r2SCAN meta-GGA run on zirconium carbide Zr6C5 (C2/m) finished: mean distance from the Zr site to its 5 nearest neighbours = 2.343 Å